4H-SiC (P63mc), Ga on Si's site next to Ti on Si's site, 4H polytype, charge 0, spin 1/2, on the hexagonal site of Si and the quasi-cubic site of Si, about Cs symmetry, nucleus: Si with 4 C at 1.88 to 1.90 Å, 1.88 Å from the atom with the most spin, mean of 2 alike by HSE (remark: probably depends on the cell's size; rough, as it's sensitive to the k-mesh; the isotropic part lacks core polarization) => isotropic hyperfine constant a(²⁹Si) 21.2 MHz, anisotropic ²⁹Si hyperfine constant b (A∥ = a + 2b) -3.07 MHz